Computed values

Within DFT-LDA, Mo6NbTa5(001) (Immm, no. 71) (6.8 Å thick layer) (remark: doubtful: it includes the strain energy of another functional's geometry) is found to have a surface energy of 3.41 J/m2.
Sn2V(101) (I4/mcm, no. 140) (10.3 Å thick layer) was studied in BEEF-vdW (remark: doubtful: it includes the strain energy of another functional's geometry), where its surface energy equals 0.91 J/m2.
Within DFT (PBEsol), the (100) surface of Nb5Au (Cmmm) (4.6 Å film) is found to have a surface energy of 2.26 J/m2.
Within r2SCAN+rVV10, ordered BaSn0.5Ge0.5(010) (Amm2, no. 38) (5.2 Å thick layer) (remark: doubtful: it includes the strain energy of another functional's geometry) is found to have a surface energy of 0.69 J/m2.
Pt3V2(110) (I4/mmm, no. 139) (7.6 Å thick layer) was studied in MACE-MPA-0 (machine-learned potential), where its surface energy equals 2.26 J/m2.
alpha-dirubidium telluride(010) (Pnma, no. 62) (11.0 Å thick layer) was studied in HSE06 hybrid DFT, where its surface energy equals 0.20 J/m2.
Mo4W5(100) (C2/m, no. 12) (9.4 Å thick layer) was studied in EAM (force field), where its surface energy equals 2.91 J/m2.
Within PET-OMat-S (machine-learned potential), VZnAgO4(100) (I-4, no. 82) (12.6 Å thick layer) is found to have a surface energy of 0.40 J/m2.
Within HISS, MgBa3Ge2(010) (Ibam, no. 72) (7.7 Å thick layer) (remark: doubtful: it includes the strain energy of another functional's geometry) is found to have a surface energy of 0.41 J/m2.
Within optPBE-vdW, the (100) surface of Pd5Ag7 (C2/m) (6.4 Å film) (remark: doubtful: it includes the strain energy of another functional's geometry) is found to have a surface energy of 1.22 J/m2.
PdNbZr2(110) (P4/mmm, no. 123) (4.7 Å thick layer) was studied in DFT (PBEsol), where its surface energy equals 1.82 J/m2.
Zn2CuTi3(110) (P4/mmm, no. 123) (5.9 Å thick layer) was studied in HSE03 (remark: doubtful: it includes the strain energy of another functional's geometry), where its surface energy equals 1.83 J/m2.
The (110) surface of Ru4FeGa5 (P4/mmm) (4.2 Å film) was studied in MACE-MPA-0 (machine-learned potential), where its surface energy equals 1.42 J/m2.
RuTi2Si2(100) (P4/mbm, no. 127) (12.3 Å thick layer) was studied in r2SCAN meta-GGA, where its surface energy equals 2.40 J/m2.
Within r2SCAN meta-GGA, ZnMn2C(11-20) (R3m, no. 160) (5.6 Å thick layer) (remark: doubtful) is found to have a surface energy of 1.87 J/m2.
Within DFT-LDA, Ag3Mg4Ge(11-20) (R-3m, no. 166) (11.6 Å thick layer) (remark: doubtful: it includes the strain energy of another functional's geometry) is found to have a surface energy of 1.05 J/m2.